DFT results

## unsupported (001) nanosheet comprising 6 cationic layers of orthorhombic Pca21-ZrO2, polarization along the c axis, 1×2 cell, 2 added OH⁻ ions on the positive face and 2 added H⁺ ions on the negative face, 1 Nb_Zr with 1 N_O in the 53 Å² cell, dopants in the outer cation layer of the negative polar surface
LDA on r²SCAN+rVV10 geometries results
remark: the same calculation in r2SCAN+rVV10 missed its lab check
segregation energy from the film's middle (negative if favorable): -1.086 eV per Nb